First-principles data

According to PBEsol, the (110) tetragonal FeNi5 surface (P4/mmm) (3.5 Å thick) has a surface energy per unit area of 2.63 J/m². According to HSE06+D3(BJ), a neutral vacant W site (next to 1 S and 5 Se) in monoclinic ordered TaWS1.5Se2.5 (Pm) (24-atom simulation cell) has a DOS near EF (about ±0.4 eV) of 0.331 states/eV per atom. According to PBEsol, a neutral vacant Zn site (next to 4 Se) in orthorhombic ordered Cd0.5Zn0.5S0.25Se0.75 (Amm2) (32-atom cell, chemical potentials of the pure elements) has a formation energy of 3.21 eV. At the CHGNet 0.3.0+D3(BJ) (machine-learned potential) level, a free-standing 2D crystal of monoclinic ordered Hf0.8Zr0.2Se2 (C2/m) (1L) shows a cleaving energy of 0.43 J/m². At the PBEsol level, orthorhombic CsRbNiCl5 (Imm2) shows a G_Hill of 6.38 GPa, a Young's modulus (Voigt–Reuss–Hill average) of 16.41 GPa, a maximum phonon frequency at Γ (simulation cell) of 361.9 cm-1, a highest spin moment of any atom of 0.644 μB, a mixing enthalpy with respect to I4mm Cs2NiCl5 and I4mm Rb2NiCl5 of 3.310 meV/atom and a Hill-averaged Poisson ratio of 0.286. According to HSE06, a neutral vanadium-on-Ti antisite (site 1 of 3) in monoclinic Hf2Ti3VN6 (Pm) (24-atom simulation cell) (remark: doubtful) has a total magnetization of the cell of 3.961 μB and a highest spin moment of any atom of 2.175 μB. At the r2SCAN level, the (110) tetragonal ScFeAl2 surface (P4/mmm) (6.2 Å thick) shows a surface energy per unit area of 1.50 J/m². At the r²SCAN+D3(BJ)-ATM+SOC level, a Ga-for-Al substitution in rhombohedral La4AgZn2Al (R-3m) (1 in every 4 substituted) shows a DOS near EF (about ±0.4 eV) of 0.902 states/eV per atom. According to HSE06, a thin film exposing the (101) face of Mg2Pt4Pd2B (approx. thickness: 9 Å, orientation: {111} (parent cubic basis)) has a work function Φ of 4.97 eV. According to LDA, the (10-10) trigonal PtCu2 surface (P-3m1) (11.6 Å thick) has a work function Φ of 5.28 eV. According to r²SCAN+rVV10, Cu substituting for Ni (site 1 of 5) in Fe3CoNi12 (P4/mmm) (8.33% Cu) has a DOS near EF (about ±0.4 eV) of 0.746 states/eV per atom, a spin polarisation of the electronic states near the Fermi level of -62.83 %, a total magnetization of the cell of 19.22 μB and a highest spin moment of any atom of 3.206 μB. At the LDA level, the (100) tetragonal Ta2NbGe2 surface (P4/mbm) (3.4 Å thick) shows a DOS near EF (about ±0.2 eV) of 1.103 states/eV per atom.